Calculated properties

With r²SCAN, we obtain for S substituting for Al at the (101)[010] symmetric tilt grain boundary in θ-CuAl2 (4.34 solute atoms per nm²) (remark: a lower structure of the clean boundary exists) a minimum S-Al distance of 2.34 Å, a minimum S-Cu distance of 2.48 Å, a Bader charge on the sulfur solute of -1.69 e and a solute-induced expansion normal to the boundary (relative to the clean boundary) of 0.26 Å.